Computed values

When Ga5P4Sb (space group No. 44) is calculated with PET-MAD-S 1.6 (machine-learned potential) (remark: without LO-TO splitting), the highest zone-center phonon is 375 cm-1.
When AgAu2SrGe (space group No. 44) is calculated with DFT (PBEsol), the density of states within about 0.2 eV of the Fermi level is 0.426 states/eV per atom, the shear modulus (Hill average) is 17.08 GPa, the Young's modulus (Hill average) is 47.88 GPa, the Drude plasma energy (mean over directions) is 5.071 eV, the resistivity times mean free path, ρλ (mean over directions) is 14.47 10⁻¹⁶ Ω m² and the Poisson's ratio (Hill average) is 0.402.
When IrN2 (space group No. 14) (+2.4% uniaxial strain along [010]) is calculated with SevenNet-l3i5 (machine-learned potential) (remark: without LO-TO splitting), the highest zone-center phonon is 794 cm-1.
We ran r2SCAN meta-GGA on ZnGePAs (space group No. 160) and found that its density is 4.733 g/cm³, its mean distance to the nearest neighbour is 2.342 Å, its lattice constant a is 3.927 Å, its lattice constant c is 19.22 Å and its mean distance from the Ge site to its 4 nearest neighbours is 2.446 Å.
When Hg4MgSTe4 (space group No. 44) (-3% uniaxial strain along [001], other dimensions held) is calculated with HISS, the calculated smallest direct gap is 0.740 eV, the energy relative to the unstrained cell is 5.344 meV/atom and the uniaxial stress, positive in tension is -1.785 GPa.
We ran r2SCAN meta-GGA on InLuSe2 (space group No. 160) (+1% biaxial strain in the (0001) plane) and found that its lowest optical phonon at the zone centre (negative if imaginary) is 37.15 cm⁻¹.
When RuLu2P (space group No. 38) (on the lattice of La2RuP) is calculated with BEEF-vdW, the calculated band gap is 0.00 eV.
When ZrSi2C3 (space group No. 44) (-3% uniaxial strain along [010]) is calculated with r2SCAN meta-GGA, the energy relative to the unstrained cell is 7.558 meV/atom and the uniaxial stress, positive in tension is -6.675 GPa.